Calculated properties

r2SCAN+rVV10//rev-vdW-DF2 gives the reaction Rh(CH2CHCHCH2)(Cp)* + O* → Rh(Cp)* + CH2CHCHCH2O* on Rh(211) precovered with 7.9 O per nm² (1.78 nm² cell) (remark: the same calculation in rev-vdW-DF2 missed its lab check on clean surfaces' barriers; the layer rearranges into a higher form than its reference, and a lower one may exist; the slab's lower magnetic state isn't used) an Ea relative to separately adsorbed reactants of 2.16 eV.